SnF₃ in Fm3̄m, holes / HSE06 + SOC / Seebeck coefficient at 900 K and a carrier concentration of 1e+18 cm⁻³ 773 uV/K / Seebeck coefficient at 900 K and a carrier concentration of 1e+19 cm⁻³ 575 uV/K / Seebeck coefficient at 900 K and a carrier concentration of 1e+20 cm⁻³ 376 uV/K / Seebeck coefficient at 900 K and a carrier concentration of 1e+21 cm⁻³ 174 uV/K
Pd2OF2 in I41/amd, electrons / HSE06 + SOC / Seebeck coefficient at 900 K and a carrier concentration of 1e+18 cm⁻³ -795 uV/K / Seebeck coefficient at 900 K and a carrier concentration of 1e+19 cm⁻³ -597 uV/K / Seebeck coefficient at 900 K and a carrier concentration of 1e+20 cm⁻³ -398 uV/K / Seebeck coefficient at 900 K and a carrier concentration of 1e+21 cm⁻³ -196 uV/K
BaAl2Te4 in P4/nbm, holes / r²SCAN + SOC / Seebeck coefficient at 900 K and a carrier concentration of 1e+18 cm⁻³ 682 uV/K / Seebeck coefficient at 900 K and a carrier concentration of 1e+19 cm⁻³ 484 uV/K / Seebeck coefficient at 900 K and a carrier concentration of 1e+20 cm⁻³ 288 uV/K / Seebeck coefficient at 900 K and a carrier concentration of 1e+21 cm⁻³ 102 uV/K
Cd₃Te₂Se in Cc, free carriers (electrons) / HSE06 + SOC / Seebeck coefficient at 900 K and a carrier concentration of 1e+18 cm⁻³ -352 uV/K / Seebeck coefficient at 900 K and a carrier concentration of 1e+19 cm⁻³ -171 uV/K